Within PBE+D3(BJ), hexagonal ordered HfBr1.5Cl1.5 [P-62m] (remark: doubtful) is found to have an average DOS within approximately ±0.4 eV of the Fermi level of 0.287 states/eV per atom.
trigonal CdGeN2 [P3m1] was studied in PBEsol, where its average DOS within approximately ±0.4 eV of the Fermi level equals 0.114 states/eV per atom.